| Compound | Space group | System | Method | Remark | Result |
|---|---|---|---|---|---|
| Ti2RuIr2GeSi | I212121 | (012) surface | DFT (r2SCAN) | - | electron work function 4.37 eV |
| Sc₃Si₂ | P4/mbm, #127 | N in an interstitial position | DFT (r2SCAN) | - | binding energy of a single interstitial N atom 3.40 eV; change in cell volume induced by one extra nitrogen atom 0.7 Å³; N-induced change in net cell magnetic moment (one atom added) -1.19 μB |
| Mo₁₁N₁₆ | R3̄m, #166 | (0001) face, slab: large | learned potential, on a structure that it relaxed and DFT didn't | - | F adsorption energy from a machine-learned potential (geometry optimized with that potential, not DFT) 1.13 eV |
| Ga₃Cu₂RbO₆ | R3̄m, #166 | - | r2SCAN, Reuss's bound at 300 K | - | BR (300 K, r2SCAN) 142.1 GPa |
| PdNiW | Pmmn, #59 | - | DFT (r2SCAN) | - | compression modulus 264 GPa |
| Hf₅Te₄ | I4/m, #87 | - | DFT-PBEsol | - | average volume per atom 23.3 Å³/atom |
| WSm₆O₁₂ | R3̄, #148 | - | DFT (r2SCAN) | - | shear modulus 67.1 GPa; modulus of elasticity 175 GPa |
| WCuBa₂O₆ | I4/mmm, #139 | - | r2SCAN+U | - | total magnetic moment per atom 0.00 Bohr magnetons per atom |
| AlHoO₃ perovskite | - | - | hybrid DFT (HSE06) | 4f levels left out | calculated minimum direct band gap 7.67 eV |
| MgAs₂ | I4₁22, #98 | - | DFT (r2SCAN) | - | compression modulus 43 GPa |
| Zr9Ga2C6 | C2/m | - | DFT (r2SCAN) | - | shear modulus 78 GPa; modulus of elasticity 192 GPa |
| ScGaO3 | Pnma | - | DFT (r2SCAN) | - | compression modulus 209 GPa |
| VAl₂CoO₆ | R3, #146 | - | DFT (r2SCAN) | - | total magnetic moment per atom 0.00 Bohr magnetons per atom |
| ThRb₂O₃ | Immm, #71 | (001) face | r2SCAN+rVV10 | - | surface energy per unit area 0.28 J/m^2 |
| BaSrAlTaO6 | P63/mmc | (11-24) surface | DFT (r2SCAN) | perhaps lowered by a distortion | surface energy per unit area 1.53 J/m^2 |
| Ti₁₄SnV₈CH₃Se₄₂ | R3, #146 | - | r2SCAN+rVV10 | - | E_exfol 7.0 meV/Å^2 |
| SiAs2O5 | Cmc21 | - | r2SCAN+rVV10 | - | self-trapping energy EST of a hole 0.53 eV; single-particle level of the hole polaron measured from the VBM 1.72 eV |
| BiReO4 | Cmcm | - | DFT (r2SCAN) | - | crystallographic density Dx 9.56 g/cc; E_hull (compound itself excluded from the hull) 3 meV atom⁻¹; cohesive energy per atom 5.11 eV/atom; N(EF) 0.19 per eV per atom |
| Bi₈Ni₆Sc₆Y₃CaK₃Se₃ | P3m1, #156 | - | r2SCAN+rVV10 | the magnetic order is undecided | largest atomic magnetic moment 0.06 μB; magnetization 0.01 T; absolute DOS spin polarization at EF 0.00 %; energy gain of the FM state over the most stable alternative spin configuration 1 meV per magnetic atom |
| Sc₂LiKTe₄ | R3̄m, #166 | - | r2SCAN+rVV10 | - | compression modulus 37 GPa |
| Ga₂Ni₃Si₄ | Immm, #71 | (031) face, NSP calculation | DFT (r2SCAN) | - | surface energy per unit area 1.34 J/m^2 |
| InCdNaI₂Br₂ | Pnma, #62 | - | hybrid DFT (HSE06) | - | calculated band gap 2.92 eV |
| tetragonal Bi₂Pd | - | (001) face | r2SCAN+rVV10 | - | surface energy per unit area 0.37 J/m^2 |
| Mg₂P₇Br | P3̄1m, #162 | - | DFT (r2SCAN) | - | calculated band gap 2.59 eV |
| Sc₂LiNaTe₄ | R3m, #160 | - | r2SCAN+rVV10 | - | calculated band gap 0.92 eV |
| Pd₄LaBaGeSi₃ | P4/mmm, #123 | - | DFT (r2SCAN) | - | shear modulus 36 GPa; modulus of elasticity 94 GPa |
| Zn₂CdF₆ | P4₂/mnm, #136 | - | DD-RSH-CAM with spin-orbit coupling | - | calculated band gap 9.50 eV |
| YZr2O5Cl | P21/c | - | hybrid DFT (HSE06) | - | calculated minimum direct band gap 5.20 eV |
| Co₂SiP | P2₁/c, #14 | (011) face, NSP calculation | DFT (r2SCAN) | - | electron work function 5.03 eV |
| Ti₆ThCeO₁₆ | Cm, #8 | - | DFT (r2SCAN) | - | average volume per atom 12.2 Å³/atom |
| CsNdZnTe3 | Cmcm | - | DFT (r2SCAN) | 4f moments left out | total magnetic moment per atom 0.00 Bohr magnetons per atom |
| Y₂O₂Te | Pnma, #62 | - | DFT (r2SCAN) | - | heat of formation -3.07 eV/atom |